Q: What does HSE06 hybrid DFT give for ZnSrAsH (space group P4/nmm)?
A: The calculated direct gap E$_{g}$^dir is 1.38 eV and the calculated SOC-corrected band gap is 1.30 eV.

Q: What does HSE06 hybrid DFT give for TaBa$_{3}$NaS$_{6}$ (space group R$\bar{3}$c)?
A: The calculated direct gap E$_{g}$^dir is 2.20 eV, the calculated SOC-corrected band gap is 2.02 eV and the calculated spin-orbit-corrected direct band-gap energy is 2.02 eV.

Q: What does HSE06 hybrid DFT give for PbFeBrCl4 (space group P-1)?
A: The calculated direct gap E$_{g}$^dir is 2.69 eV and the calculated SOC-corrected band gap is 2.66 eV.

Q: What does HSE06 hybrid DFT give for MnTeO3 (space group Pnma)?
A: The calculated direct gap E$_{g}$^dir is 4.12 eV and the calculated SOC-corrected band gap is 3.95 eV.

Q: What does HSE06 hybrid DFT give for In$_{2}$BaAs$_{2}$O$_{7}$ (space group R32)?
A: The calculated direct gap E$_{g}$^dir is 4.35 eV and the calculated SOC-corrected band gap is 4.35 eV.

Q: What does HSE06 hybrid DFT give for BiGd$_{3}$O$_{7}$ (space group Cmcm)?
A: The calculated direct gap E$_{g}$^dir is 2.98 eV and the calculated SOC-corrected band gap is 2.73 eV.

Task: estimate the r2SCAN+U result for EuFeP2O7 (space group P-1).
Answer: calculated direct gap E$_{g}$^dir 0.37 eV

Q: What does HSE06 hybrid DFT give for Rb$_{2}$PdN$_{2}$O$_{4}$Cl$_{2}$ (space group Cmce)?
A: The calculated direct gap E$_{g}$^dir is 3.29 eV and the calculated SOC-corrected band gap is 3.19 eV.